Simulation summary

[ωB97M-V//ωB97X-D3(BJ)] gaseous PH(CF3), name: hydrido(trifluoromethyl)phosphorus (remark: not checked against measurements): ionization energy without geometry relaxation = 10.19 eV, adiabatic ionization energy (rearranged cation) = 8.24 eV, vertical first electron affinity = 1.92 eV, EA_ad = 2.09 eV, anion VDE = 2.21 eV
[transition-state theory on rev-vdW-DF2//r2SCAN+rVV10] non-crystalline HfO2 with 6.7 surface OH groups per square nanometer, reaction C3H9OSi* + H* → C3H10OSi at a full inhibitor layer of (dimethylamino)trimethylsilane (bound by SiMe3(NMe2) + H* → SiC3H9* + C2H7N; 2.5 per nm²), lateral cell area: 1.19 nm² (remark: r2SCAN+rVV10 missed its lab check on layers' densities and losses; one patch of a glass that a learned potential made): log10(net TOF / s⁻¹) at 150 °C, without competing reactions = -4.7, log10(net TOF / s⁻¹) at 250 °C, without competing reactions = -0.3, log10(net TOF / s⁻¹) at 350 °C, without competing reactions = 2.6, log10(net TOF / s⁻¹) at 450 °C, without competing reactions = 4.7
[harmonic transition-state theory on rev-vdW-DF2] loss of one I atom from adsorbed SiI2CH3 to the surface, forming SiICH3* and I*, on Si-terminated TaSi2(10-12) (remark: this method missed its lab check on barriers; the surface itself rearranges): log10 of the backward rate constant in site⁻¹ s⁻¹ at 300 °C and unit coverages = 8.4
[optB88-vdW//r2SCAN+rVV10] native oxide of Co metal (wurtzite CoO(0001) model, 5.7 bridging OH groups per nm²), reaction [C4H9S]* + MoCl5 → Cl* + [C4H9S]MoCl4 at a full inhibitor layer of butanethiol (bound by BuSH + OH* → C4H9S* + H2O; 5.7 per nm²), less one molecule per cell,, lateral cell area: 1.40 nm² (remark: not checked against measurements; from a constrained structure, not a true saddle; its electronic state is in doubt; the top may be a constrained point on the way into the layer; this method nearly closes the oxide's gap): ΔE‡ relative to the separated reactants = 0.23 eV